Computed values

Q: What does WC give for La<sub>2</sub>CuSi<sub>3</sub> [No. 187] (in the La<sub>2</sub>AgSi<sub>3</sub> lattice) (remark: doubtful)?
A: The average DOS within approximately ±0.2 eV of the Fermi level is 0.584 states/eV per atom.

Q: What does rev-vdW-DF2 give for BaNiCuSi [P-6m2]?
A: The average DOS within approximately ±0.2 eV of the Fermi level is 0.589 states/eV per atom.